Simulation summary

Within r2SCAN, Rh2MnPb [Fm-3m] is found to have a calculated bandgap of 0.00 eV. Within HSE06, Sr2MgF6 [I4/mmm] is found to have a calculated bandgap of 8.94 eV. Within PBE, LiMnF4 [P21/c] is found to have a calculated bandgap of 1.49 eV. Within r²SCAN+rVV10, LiDyS2 [P-3m1] (remark: 4f levels left out) is found to have a calculated bandgap of 2.28 eV.